First-principles data

Q: What does PET-OMat-S (machine-learned potential) give for MnAlIn (Imma) (remark: not the ground state)?
A: The transverse elastic wave velocity in the polycrystal is 3.079 km s⁻¹ and the Debye temperature ΘD from the average sound velocity is 385.1 K.

Task: estimate the HSEsol result for Zr3Li3Cu2 (P-62m).
Answer: near-Fermi-level density of states (DOS, window half-width ≈ 0.2 eV) 0.569 states/eV per atom